{"compound": "ZrSiO4", "space_group": "I41/amd", "system": "Sn on Zr's site", "method": "r²SCAN", "distance from the Sn atom to its nearest neighbour, O (charge 0) [Å]": 2.10, "displacement of the Sn atom from the lattice site (charge 0) [Å]": 0.00}
{"compound": "cubic ceria", "system": "substitutional Sn impurity at the Ce site (SnCe)", "method": "HSE", "remark": "this charge state isn't settled", "distance from the Sn atom to its nearest neighbour, O (charge 0) [Å]": 2.02, "displacement of the Sn atom from the lattice site (charge 0) [Å]": 0.01}